DFT results

PET-OMAD-S (machine-learned potential) predicts that Cs1 Cu1 S1 (P6$_{3}$/mmc, no. 194) (remark: without LO-TO splitting) has a highest optical phonon frequency at Γ of 245 cm-1.
vdW-DF-C09 gives RuCu2Al (F-43m) (remark: without LO-TO splitting) a highest optical phonon frequency at Γ of 335 cm-1.
PET-OMAD-S (machine-learned potential) gives Hf1 Pd1 Rh2 (P4/mmm, no. 123) (remark: without LO-TO splitting) a highest optical phonon frequency at Γ of 215 cm-1.
rVV10 gives S2 Te1 (C2, no. 5) (under +4.5% shear between [001] and [010]) (remark: doubtful: it relaxed to a cell whose proportions differ from the given one's by over 8%; without LO-TO splitting) a highest optical phonon frequency at Γ of 359 cm-1.